First-principles data

Within RPBE//rev-vdW-DF2, Ir(111) with adsorbed SiHCl (remark: the same calculation in rev-vdW-DF2 missed its lab check) is found to have a formation energy (gas-phase references: SiH4, HCl, H2) of -1.99 eV.

atomic O adsorbed on Al-terminated RuAl(100) precovered with 20.5 O per nm² (lateral cell area: 1.07 nm²) was studied in rev-vdW-DF2 (remark: this method missed its lab check on clean surfaces; the surface itself rearranges; an adsorbed state may be short-lived; the layer has a lower arrangement that the search missed; may include a further rebuilding of the surface), where its formation energy with H2O(g) and H2(g) as reference states equals -1.31 eV and its adsorption energy penalty vs. the clean surface (positive = weaker binding) equals -0.20 eV.

F_i in amorphous Ga2O3 (fluoride site at q = -1, F–Ga bond lengths 2.07 and 2.18 Å, Fermi level at the CBM, referenced to ½F2) was studied in HISS (remark: a learned potential made the glass; not checked against measurements; one site in one model), where its charged-state formation energy (q = -1) equals -4.10 eV.

F occupying the oxygen site in underdense a-InGaZnO4 (ρ = 5.53 g cm⁻³) (in place of O that had bonds to Ga (1.86 Å), Zn (1.94 Å) and In (2.32 and 2.40 Å), n-type limit (E_F at CBM), ½F2 and ½O2 reservoirs) was studied in DD-PBE0 (remark: a learned potential made the glass; not checked against measurements; one site in one model), where its charged-state formation energy (q = +1) equals -0.28 eV and its charged-state formation energy (q = -1) equals -0.07 eV.